With ωB97M-V/C-PCM//B3LYP-D4 with no outer waters, we obtain for the aqueous equilibrium [Co(H2O)6]²⁺ + HO2⁻ ⇌ [Co(HO2)(H2O)5]⁺ + H2O (ligand, in any protonation state: peroxide) (remark: the same calculation in ωB97M-V/SMD missed its lab check) a log10 of the stability constant at 25 °C of 18.0.